intermetallic Rh2AgSn2 [P4/mbm, no. 127] was studied in r2SCAN, where its intensity reflection coefficient at 450 nm equals 44 %, its intensity reflection coefficient at 550 nm equals 46 %, its intensity reflection coefficient at 633 nm equals 48 % and its intensity reflection coefficient at 650 nm equals 48 %. Within r2SCAN, BaZn2SnSi [I4mm] is found to have a Fermi-level density of states of 0.18 per eV per atom. Within r2SCAN, the rubidium actinium plutonium oxide Rb4Ac3PuO8 [R-3m, no. 166] is found to have a formation energy per atom of -2.7 eV per atom. Hf3ZrAs4 [P3m1] was studied in r2SCAN, where its intensity reflection coefficient at 450 nm equals 38 %, its intensity reflection coefficient at 550 nm equals 49 %, its intensity reflection coefficient at 633 nm equals 54 % and its intensity reflection coefficient at 650 nm equals 54 %. intermetallic Mg2Ag5Zn [Pbam, no. 55] was studied in r2SCAN, where its ρλ product along the least favorable axis equals 10.6 ×10⁻¹⁶ Ω m². the mercury indium vanadium chloride HgInVCl6 [C2, no. 5] was studied in r2SCAN+U+rVV10, where its electron effective mass m* equals 15.00 m_e. Within r2SCAN, the calcium gold antimonide CaAu2Sb [Pmmm, no. 47] is found to have an unscreened Drude ħω_p of 5.06 eV, a smallest principal value of unscreened ħω_p of 3.04 eV, a lowest volume plasmon energy E_p of 1.97 eV, a width of the transparent window on the high-energy side of the plasmon of 0.00 eV, a solar absorptance of an opaque sample of 41 % and a luminous transmittance T_lum for a 10 nm thin film of 28 %. C4H6N4O [P21/c] was studied in r2SCAN+rVV10, where its electron effective mass in a direction tilted 3 degrees from the a axis equals 10 m_e, its electron effective mass along a direction 3° from the reciprocal axis c* equals 13 m_e and its electron effective mass m_e* along the b direction equals 14 m_e.